rVV10 gives an isolated sheet of In₃Ga₃SeTe₅ in Cm (2-layer slab) a cleaving energy of 0.37 J/m2.

SevenNet-0 (machine-learned potential) gives Pb₃TiO₅ in P2₁ a bulk modulus B_0 of 16 GPa.